| Crystal | Symmetry | Case | Functional | Remark | Result |
|---|---|---|---|---|---|
| Ge-alloyed polar Pca2₁ Hf0.5Zr0.5O2 with Ge on 3.12% of cation sites | - | all stresses relaxed to zero, one SQS model Zr16Hf15GeO64, homogeneous (not domain-wall) switching with polar and spacer layers swapped | r²SCAN+rVV10 | this method missed its lab check; another path to the same state is lower; real films switch at far lower fields | intrinsic coercive field from the path's steepest slope (forward) 14.5 MV/cm; intrinsic coercive field from the path's steepest slope (backward) 14.5 MV/cm |
| Li/P co-substituted wurtzite GaN with cation-site fractions of 4.17% Li and 4.17% P | - | relaxed lattice parameters and positions (zero stress), one Ga44Li2P2N48 SQS, no configurational averaging | r²SCAN+rVV10 | not checked against measurements | static permittivity perpendicular to c (at fixed strain) 9.95; static permittivity along c (at fixed strain) 10.91 |
| bare AlN(10-10) | - | surface Al atom (bonded to 4 N, and to In of the adsorbate; 1.0 Å below the adsorbate-free surface's top heavy atom) beside intact adsorbed InMe3, coverage 1.08 per nm² | r²SCAN on r²SCAN+rVV10 geometries | partly dissociated, with a bond stretched by over 18%; at best metastable, as a reacted form is lower | Bader charge of Al (ground state) 2.39 e; Bader charge of Al (with the core hole, counting its charge) 2.67 e |
| Ir | Fm-3m | in shear on (110) along [001], other stresses relaxed | DFT-r2SCAN | past the first instability in r2SCAN | true shear stress (at 14% shear strain) 33.9 GPa; true shear stress (at 17.5% shear strain) 38.0 GPa; true shear stress (at 21% shear strain) 40.1 GPa; true shear stress (at 24.5% shear strain) 40.6 GPa; true shear stress (at 26.2% shear strain) 40.0 GPa; true shear stress (at 28% shear strain) 38.5 GPa |
| amorphous HfO2 with 6.7×10¹⁴ OH/cm² | - | reaction [C6H6N]* + MoO2Cl2 → Cl* + [C6H6N]MoO2Cl at a full inhibitor layer of aniline (bound by aniline + OH* → C6H6N* + H2O; 4.2 per nm²), 1.19 nm² supercell, gas pressure 10 Pa | transition-state theory on rev-vdW-DF2//r²SCAN+rVV10 | not checked against measurements; an unconfirmed saddle; in the adsorbed product the ligand only bridges to the surface; one patch of a glass that a learned potential made; with estimated vibrations | log10 of the net rate per site in s⁻¹, ignoring competing reactions (250 °C) -7.2; log10 of the net rate per site in s⁻¹, ignoring competing reactions (400 °C) -6.0; log10 of the net rate per site in s⁻¹, ignoring competing reactions (550 °C) -5.2 |
| amorphous Ta2O5 with 4.7×10¹⁴ OH/cm² | - | reaction O-H* + Ru(EtCp)2 → O-Ru(EtCp)* + EtCpH (Ru(EtCp)2 = bis(ethylcyclopentadienyl)ruthenium) at a full inhibitor layer of bis(dimethylamino)dimethylsilane (bound by SiMe2(NMe2)2 + H* → SiC4H12N* + C2H7N; 3.1 per nm²), 1.27 nm² supercell, gas pressure 10 Pa | transition-state theory on HSE06-D3(BJ)//r²SCAN+rVV10 | not checked against measurements; from a constrained structure, not a true saddle; one patch of a glass that a learned potential made; the slab has a lower form; with estimated vibrations | log10 of the rate constant of the reaction from the adsorbed state in s⁻¹ (250 °C) -52.0 |
| gaseous SiHFClI | - | name: chlorofluoroiodosilane | ωB97M-V//ωB97X-D3(BJ) | not checked against measurements | adiabatic electron affinity 0.76 eV; anion vertical detachment energy 2.57 eV |
| monoclinic ZrO2 | - | complex of fluorine at the oxygen position and chlorine at the oxygen position, ground-state configuration in each charge state | DFT-HSE06 | not checked against measurements | change in formation energy at a hydrostatic volume change of -1.5% (charge 0) 102 meV; change in formation energy at a hydrostatic volume change of +1.5% (charge 0) -136 meV; change in formation energy at -2% biaxial strain in the (001) plane (charge 0) 523 meV; change in formation energy at +2% biaxial strain in the (001) plane (charge 0) -477 meV; change in formation energy at -1% strain under uniaxial stress along [100] (charge 0) -1 meV; change in formation energy at +1% strain under uniaxial stress along [100] (charge 0) -29 meV |
| gaseous 1,5-cyclooctadiene (cod) | - | C atom (bonded to 2 H and 2 C; one of 4 alike), isolated molecule | r²SCAN+rVV10 | - | bond length C-H 1.09 Å; shortest bond length C-C 1.50 Å; longest bond length C-C 1.54 Å |
| clean (001) surface of C54-TiSi2 | - | reaction MoCp2H2 → MoH(C5H5)2* + H* (MoCp2H2 = bis(cyclopentadienyl)dihydridomolybdenum), 1.57 nm² of surface per supercell | rev-vdW-DF2//r²SCAN+rVV10 | not checked against measurements; a structure isn't fully relaxed; the slab has a lower form | reaction energy (from the separated reactants to the adsorbed products) -2.14 eV |
| InGaZnO4 | P2/m, monoclinic | complex of a native oxygen interstitial and hafnium at the indium position, Ga and Zn ordered in rows, charge +2, spin 1/2, on the In site with 6 O at a mean 2.19 Å, about Cs symmetry, nucleus: O with 1 Zn at 2.03 Å, 1 Hf at 2.17 Å and 2 In at 2.17 to 2.19 Å, 2.67 Å from the atom with the most spin, mean of 2 alike | DFT-HSE06 | - | principal ¹⁷O hyperfine value (smallest in size) -1.19 MHz; principal ¹⁷O hyperfine value (middle in size) -1.19 MHz; principal ¹⁷O hyperfine value (largest in size) -10.2 MHz; core-polarization part of the isotropic ¹⁷O hyperfine coupling 2.31 MHz |
| monocation [Zn(C2H7NO)(OH)(H2O)]⁺ in water solution | - | tetrahedral, singlet, ligand bound by 1 alcohol OH and 1 amine N, protonated at coordinated alcohol O; ligand, in any protonation state: ethanolamine | ωB97M-V/SMD//B3LYP-D4 with 12 explicit outer waters | - | total intrinsic atomic orbital charge on the outer waters 0.16 e |
| AlF3/α-AlF3(01-12) with one AlF3 unit added | - | ligand transfer F* + Si(CH3)4 → CH3* + SiF(CH3)3, which hands CH3 to the added Al atom (originally bonded to 5 F), periodic surface cell, 1.92 nm² in area | transition-state theory on r²SCAN+rVV10 | this method missed its lab check on barriers; a higher saddle may lie on the way; the barrier may be largely the molecule's release from another site | log10 of the rate constant of crossing the barrier in s⁻¹ (from the adsorbed state, 150 °C) -4.9; log10 of the rate constant of crossing the barrier in s⁻¹ (from the adsorbed state, 250 °C) -1.4; log10 of the rate constant of crossing the barrier in s⁻¹ (from the adsorbed state, 350 °C) 1.0 |
| FeI2⁺ + I + 2e⁻ channel in electron ionization of gaseous FeI3 | - | - | CCSD(T)//ωB97X-D3(BJ) | not checked against measurements; some of this molecule's thresholds have a large triples correction; includes a large, rough spin-orbit shift; a ground state's spin is unsure | thermochemical threshold energy at 0 K 10.48 eV |
| amorphous Al2O3 with 7.2×10¹⁴ OH/cm² | - | reaction O-[C3H9Si]* + MoO2Cl2 → O-MoOCl2(O[C3H9Si])* at a full inhibitor layer of (dimethylamino)trimethylsilane (bound by SiMe3(NMe2) + H* → SiC3H9* + C2H7N; 2.7 per nm²), 1.11 nm² of surface per supercell | r²SCAN+rVV10 | one patch of a glass that a learned potential made; the slab has a lower form | Bader charge of the reacting Si atom at the transition state 3.00 e; Bader charge of the reacting Mo atom at the transition state 2.58 e |
| pristine Cu(111) | - | reaction Si(nPr)Cl3 → SiC3H7Cl2* + Cl* (Si(nPr)Cl3 = trichloro(propyl)silane), 0.88 nm² of surface per supercell | r²SCAN+rVV10 | - | Si-Cl distance at the transition state (a bond that the reaction breaks) 2.19 Å; lower bound on the transition state's imaginary frequency 172 cm-1 |
| the gas-phase reaction AsH2(NiPr2) → AsH2(NHiPr) + propene | - | - | PBE0-D3(BJ) | - | magnitude of the transition state's imaginary frequency 1112 cm-1; C-H distance in the transition state (breaking bond) 1.679 Å; N-C distance in the transition state (breaking bond) 1.623 Å; N-H distance in the transition state (forming bond) 1.145 Å |
| β-Si3N4(0001) with 6.0 Si-H and 6.0 NH per nm² | - | band of the bend of SiH bonded to three N (mixed with the antisymmetric Si-N stretch of NH bonded to two Si; the higher in wavenumber of 2 such; 3 modes per cell), computational cell 1.5 nm² in area | DFT-PBEsol | not checked against measurements; less sure, as it couples to atoms that were held; rough, from few k-points | infrared intensity (per cell, summed over both in-plane directions) 2.3 km/mol |
| wurtzite GaN | P63mc | La on Ga's site, neutral | DFT-r2SCAN | - | on-site force constant of La (softest direction) 16.9 eV/Å²; on-site force constant of La (intermediate direction) 17.6 eV/Å²; on-site force constant of La (stiffest direction) 17.6 eV/Å² |
| OH-terminated α-cristobalite SiO2(101) bearing 4.9 single Si–OH groups per square nanometer | - | C atom (in C9H24HfN3; bonded to 2 H, N and C; one of 3 alike) of the adsorbed product of the step O-H* + Hf(NEtMe)4 → O-Hf(NEtMe)3* + HNEtMe, surface coverage 0.61 nm⁻² | r²SCAN ΔSCF on r²SCAN+rVV10 geometries | its lab check passed, but had no case like this; the product may have lower forms | core-level C 1s binding energy (from the vacuum level of the adsorbate-free surface, calibrated to one measured line) 290.81 eV |
| isolated neutral Li–B diatomic system | - | lowest state found, E(AB) − E(A) − E(B) | scalar-relativistic PBE0 | not checked against measurements | interaction energy (0.6 Å apart) 35.49 eV; interaction energy (0.7 Å apart) 22.93 eV; interaction energy (0.8 Å apart) 15.76 eV; interaction energy (0.9 Å apart) 11.18 eV; interaction energy (1 Å apart) 7.903 eV; interaction energy (1.1 Å apart) 5.406 eV |
| isolated neutral Cl–Re diatomic system | - | lowest state found, impact parameter b = 0, vs. Ecm | scalar-relativistic MP2 | not checked against measurements; lacks spin-orbit coupling, which matters here | distance of closest approach (at 1 eV) 1.720 Å; distance of closest approach (at 3 eV) 1.657 Å; distance of closest approach (at 10 eV) 1.516 Å; distance of closest approach (at 30 eV) 1.309 Å; distance of closest approach (at 100 eV) 1.057 Å |
| O adatom on Ru(0001) at an initial EtCp coverage of 1.9 nm⁻² | - | slab area 1.59 × 10⁻¹⁴ cm² per cell | rev-vdW-DF2 | - | net Bader charge on the adsorbate -0.90 e; work function change on adsorption -0.07 eV; highest harmonic wavenumber of the adsorbate 455 cm-1 |
| gas-phase dissociative electron attachment e⁻ + Ti(NEtMe)2 → Ti(NEtMe) + NEtMe⁻ | - | - | r²SCAN-D4//ωB97X-D3(BJ) | not checked against measurements; a ground state's spin is unsure | thermochemical threshold energy at 0 K 2.99 eV |